DFT results

[GGA-PBEsol] rs-MgO (16-f.u. supercell, 4 Mg replaced with Be), one quasi-random cell, (001) film at -2% biaxial strain, space group P1, pseudocubic axes a ≤ b, single domain at 0 K and fixed strain (remark: not checked against measurements; r2SCAN+rVV10 misses the rise in permittivity seen in real (Be,Mg)O films): permittivity between fields of ±1 MV/cm (normal to the film) = 12.7, polarization induced by 1 MV/cm (normal to the film) = 1.04 μC/cm², energy density stored at 1 MV/cm (normal to the film) = 0.52 J/cm³
[GGA-PBEsol] TiO2/ZrO2 superlattice (rutile phase, (110) stacking), 2 then 2 cation planes per repeat, cell relaxed to zero stress and then held fixed, P-1 symmetry, axes referred to ideal rutile with a ≤ b, one domain, 0 K (remark: the same calculation in r2SCAN+rVV10 missed its lab check; undoped rutile TiO2 comes out much too soft): permittivity between fields of ±1 MV/cm (normal to the layers) = 55.7, polarization induced by 1 MV/cm (normal to the layers) = 4.85 μC/cm², energy density stored at 1 MV/cm (normal to the layers) = 2.41 J/cm³
[GGA-PBEsol] rutile-structured TiO2 with Ti-site Si substitution (2 in 8 f.u.), single quasi-random configuration, monoclinic Cm, ideal rutile axes a ≤ b, monodomain at 0 K, cell clamped at its zero-stress dimensions (remark: the same calculation in r2SCAN+rVV10 missed its lab check; the cell is polar, so this may be a frozen ferroelectric's response; undoped rutile TiO2 comes out much too soft): permittivity between fields of ±1 MV/cm (along b) = 98.8, polarization induced by 1 MV/cm (along b, in the stiffer sense) = 8.33 μC/cm², energy density stored at 1 MV/cm (along b, in the stiffer sense) = 3.34 J/cm³, polarization induced by 1 MV/cm (along b, in the softer sense) = 8.99 μC/cm², energy density stored at 1 MV/cm (along b, in the softer sense) = 3.73 J/cm³
[GGA-PBEsol] anatase phase of TiO2, monodomain epitaxial (101) film, misfit strain -0.5%, C2/m symmetry, ideal anatase cell setting, at 0 K and constant strain (remark: the same calculation in r2SCAN+rVV10 missed its lab check): permittivity between fields of ±1 MV/cm (normal to the film) = 61.2, polarization induced by 1 MV/cm (normal to the film) = 5.33 μC/cm², energy density stored at 1 MV/cm (normal to the film) = 2.64 J/cm³
[r2SCAN+rVV10 with PBEsol's Born charges and ε∞] anatase TiO2 supercell of 16 formula units with 1 Mg and 2 Ta substituting for Ti, most stable ordering identified (P-4m2), optimized at zero stress, undistorted anatase axes labeled so that a ≤ b, single-domain state at 0 K and fixed strain (remark: this method missed its lab check): permittivity between fields of ±1 MV/cm (along b) = 54.7, polarization induced by 1 MV/cm (along b) = 4.75 μC/cm², energy density stored at 1 MV/cm (along b) = 2.36 J/cm³
[LDA] rutile-structured TiO2 with 2 aluminum substituted for titanium and 1 missing oxygen atom per 16 formula units, lowest-energy configuration found, (101) film under +2% biaxial strain, space group P1, ideal rutile axes, single domain, 0 K, constant strain (remark: the same calculation in r2SCAN+rVV10 missed its lab check; the rutile cell can't hold a distortion that may lower it; for one orientation of the dopants; seems to include a switch that may be irreversible; the cell is polar, so this may be a frozen ferroelectric's response; undoped rutile TiO2 comes out much too soft): permittivity between fields of ±1 MV/cm (normal to the film) = 205, polarization induced by 1 MV/cm (normal to the film, in the stiffer sense) = 10.09 μC/cm², energy density stored at 1 MV/cm (normal to the film, in the stiffer sense) = 4.44 J/cm³
[GGA-PBEsol] TiO2 (rutile), (110) film strained 50% of the way to the lattice of RuO2, space group Cmm2, the ideal rutile cell's axes a ≤ b, single domain at 0 K and fixed strain (remark: the same calculation in r2SCAN+rVV10 missed its lab check; functionals disagree on how polar it is; the cell is polar, so this may be a frozen ferroelectric's response; undoped rutile TiO2 comes out much too soft): permittivity between fields of ±1 MV/cm (normal to the film) = 338, polarization induced by 1 MV/cm (normal to the film) = 29.85 μC/cm², energy density stored at 1 MV/cm (normal to the film) = 16.66 J/cm³
[LDA] perovskite SrTiO3 with 6 Ba for Sr in 8 formula units, one quasi-random cell, stress-free, space group Cm, pseudocubic axes a ≤ b ≤ c, single domain at 0 K and fixed strain (remark: the same calculation in r2SCAN+rVV10 missed its lab check; seems to include a switch that may be irreversible; the cell is polar, so this may be a frozen ferroelectric's response; omits the quantum motion that keeps real SrTiO3 non-polar): permittivity between fields of ±1 MV/cm (along a) = 245, polarization induced by 1 MV/cm (along a, in the stiffer sense) = 8.81 μC/cm², energy density stored at 1 MV/cm (along a, in the stiffer sense) = 3.63 J/cm³, polarization induced by 1 MV/cm (along a, in the softer sense) = 34.41 μC/cm², energy density stored at 1 MV/cm (along a, in the softer sense) = 3.05 J/cm³
[LDA] anatase TiO2 with 1 Sr for Ti and 2 F for O in 16 formula units, lowest arrangement found, stress-free, space group P-4m2, the ideal anatase cell's axes a ≤ b, single domain at 0 K and fixed strain (remark: the same calculation in r2SCAN+rVV10 missed its lab check): permittivity between fields of ±1 MV/cm (along b) = 43.1, polarization induced by 1 MV/cm (along b) = 3.73 μC/cm², energy density stored at 1 MV/cm (along b) = 1.86 J/cm³
[r2SCAN+rVV10 with PBEsol's Born charges and ε∞] Ruddlesden-Popper Ca2TiO4, stress-free, space group Pbca, the ideal Ruddlesden-Popper cell's axes a ≤ b, single domain at 0 K and fixed strain (remark: this method missed its lab check): permittivity between fields of ±1 MV/cm (along b) = 70.3, polarization induced by 1 MV/cm (along b) = 6.14 μC/cm², energy density stored at 1 MV/cm (along b) = 2.99 J/cm³
[LDA] rutile-structured TiO2 with 2 aluminum substituted for titanium and 1 missing oxygen atom per 8 formula units, lowest-energy configuration found, (101) film under -2% biaxial strain, space group P1, ideal rutile axes, single domain, 0 K, constant strain (remark: the same calculation in r2SCAN+rVV10 missed its lab check; undoped rutile TiO2 comes out much too soft): permittivity between fields of ±1 MV/cm (normal to the film) = 56.7, polarization induced by 1 MV/cm (normal to the film, in the stiffer sense) = 4.84 μC/cm², energy density stored at 1 MV/cm (normal to the film, in the stiffer sense) = 2.38 J/cm³
[r2SCAN+rVV10 with PBEsol's Born charges and ε∞] a (100) superlattice of rutile TiO2 and SnO2, 2 and 2 cation planes in turn, stress-free, space group Pc, the ideal rutile cell's axes, single domain at 0 K and fixed strain (remark: this method missed its lab check; the cell is polar, so this may be a frozen ferroelectric's response; undoped rutile TiO2 comes out much too soft): permittivity between fields of ±1 MV/cm (normal to the layers) = 20.7, polarization induced by 1 MV/cm (normal to the layers) = 1.75 μC/cm², energy density stored at 1 MV/cm (normal to the layers) = 0.87 J/cm³